First-principles data

crystal & space group & theory & result \\
\hline
BaMn$_{2}$ThO$_{6}$ & P4/mmm & DFT (r2SCAN) & magnetic moment 0.80 μ_B/atom \\
ScIrS$_{3}$ & Pnma & r2SCAN+rVV10 & magnetic moment 0.00 μ_B/atom \\
Ra$_{2}$Ba$_{2}$Ta$_{2}$O$_{9}$ & P$\bar{3}$m1 & hybrid DFT (HSE06) & calculated band gap 4.76 eV \\
CsNiPd$_{4}$As$_{3}$ & Cmcm & DFT (r2SCAN) & heat of formation -0.41 eV/atom \\